First-principles data

otherwise H-covered Si(001)-2×1, band of the antisymmetric deformation of SiH3 bonded to Ge (2 modes per cell) at the reacting site after the step SiH4(g) → SiH3* + H* (at the two atoms of one dimer (bare Ge and bare Ge)), 2.4 nm² cell
functional: r2SCAN+rVV10
remark: not checked against measurements; this method's intensities are noisy on Si and Ge, and weak ones by twofold or more; the product may have lower forms
IIR per cell (E ⊥ surface): 2.8 km/mol

OH-terminated α-cristobalite SiO₂(101) with 4.9 single Si-OH groups per nm², band of the wag of SiH2 bonded to I and O (mixed with the bend of OH bonded to Si; one mode per cell) at the reacting site after the step O-H* + SiH2I2 → O-SiH2I* + HI, in-plane cell area of 1.6 nm²
functional: DFT (PBEsol)
remark: not checked against measurements; the product may have lower forms; rough, from few k-points
IIR per cell (in-plane, x + y): 530 km/mol